| Formula | Space group | System | Theory | Remark | Basal-plane ρ_e-ph at 300 K [μΩ cm] | Phonon resistivity ρ_ph parallel to c at T = 300 K [μΩ cm] | Electron-phonon coupling constant λ | Electronic MFP λ_e (T = 300 K) [nm] |
|---|---|---|---|---|---|---|---|---|
| TaRu2Ag | I-4m2 | - | r2SCAN | doubtful | 114.7 | 142.4 | 1.850 | 1.176 |
| WNb₂TiN₄ | P3m1, no. 156 | - | r2SCAN | doubtful | 53.05 | 763.4 | 0.404 | 6.546 |
| AlGaTi | P4/nmm, no. 129 | on the lattice of HfGaAl | PBEsol | - | 42.00 | 33.22 | 0.357 | 5.203 |
| ZnCaGe | P6₃/mmc, no. 194 | on the lattice of CaZnSi | PBEsol | doubtful | 66.15 | 126.1 | 0.229 | 16.11 |
| ZnLi3 | I4/mmm | - | PBEsol | - | 12.84 | 13.30 | 0.519 | 7.456 |
| AgSr₂Ba₂ | P4/mmm, no. 123 | on the lattice of Ba2Sr2Cu | PBEsol | - | 69.61 | 77.97 | 0.333 | 4.821 |
| TiSc₄O₄ | I4/m, no. 87 | - | r2SCAN | - | 76.53 | 190.3 | 0.970 | 1.747 |
| Al₈CuTiW₂ | P312, no. 149 | - | r2SCAN | doubtful | 125.9 | 144.9 | 0.489 | 2.717 |
| Sn₂AuPd₂ | P3m1, no. 156 | - | PBEsol | - | 15.41 | 30.07 | 0.340 | 9.644 |
| AlTaTiC | P6̄m2, no. 187 | - | PBEsol | - | 16.91 | 32.25 | 0.196 | 10.56 |
| NbW6 | R-3m | - | r2SCAN | - | 4.791 | 4.647 | 0.199 | 23.20 |
| VTaB₄ | P6/mmm, no. 191 | - | r2SCAN | - | 10.18 | 12.80 | 0.511 | 7.169 |
| Zr2CN | P63/mmc | - | r2SCAN | - | 46.15 | 37.85 | 0.797 | 3.155 |
| La2CuZnSi2 | P-6m2 | - | r2SCAN | - | 84.27 | 969.3 | 0.750 | 2.025 |
| ZnCu₆Au | P4/mmm, no. 123 | - | r2SCAN | - | 3.722 | 3.314 | 0.185 | 24.80 |
| AgPt₃ | P4/mmm, no. 123 | - | r2SCAN | - | 14.79 | 29.45 | 0.626 | 5.389 |
| ZnPtSr | P4/nmm, no. 129 | - | r2SCAN | - | 9.925 | 45.74 | 0.131 | 23.14 |
| Cd2InN | R-3m | on the lattice of Mg2InN | PBEsol | - | 38.32 | 103.0 | 1.174 | 4.711 |
| Sn₂AgPd₂ | P3m1, no. 156 | - | r2SCAN | - | 13.48 | 27.24 | 0.361 | 9.880 |
| GaNi₂Ta | P4/mmm, no. 123 | on the lattice of VNi2Ga | r2SCAN | - | 9.713 | 12.12 | 0.395 | 8.062 |
| Ir₂HfTiY | I4̄m2, no. 119 | - | r2SCAN | - | 56.84 | 53.18 | 0.406 | 3.323 |
| Hf₄AsC₂S | P6̄m2, no. 187 | on the lattice of Hf4AuC2S | PBEsol | - | 24.67 | 49.17 | 0.388 | 8.292 |
| TiW5 | P-3m1 | - | r2SCAN | - | 5.465 | 6.307 | 0.191 | 19.12 |
| Cd₄PdSr | P6̄m2, no. 187 | on the lattice of SrPdAg4 | r2SCAN | - | 18.02 | 11.94 | 0.536 | 8.135 |
| Ni₂LuMgP₂ | P3̄m1, no. 164 | - | r2SCAN | - | 11.34 | 164.8 | 0.284 | 11.01 |
| ZnVNb₆ | I4/mmm, no. 139 | - | PBEsol | doubtful | 52.92 | 104.1 | 1.363 | 1.410 |
| PtRh | P4/mmm | - | PBEsol | - | 6.313 | 5.771 | 0.442 | 6.092 |
| Mg₂AuBaSi | I4mm, no. 107 | - | r2SCAN | - | 21.63 | 14.74 | 0.276 | 10.45 |
| BaPtSn3 | I4mm | on the lattice of BaPtGe3 | r2SCAN | - | 13.52 | 18.00 | 0.303 | 13.36 |
| ZrTa2SiC2 | P63mc | - | r2SCAN | - | 18.97 | 20.98 | 0.484 | 7.600 |
| Cu6ZnGa | P-6m2 | - | r2SCAN | - | 5.155 | 3.528 | 0.242 | 20.75 |
| ZrPtGe2 | P4/nmm | on the lattice of ZrCoGe2 | PBEsol | - | 17.63 | 31.77 | 0.482 | 7.580 |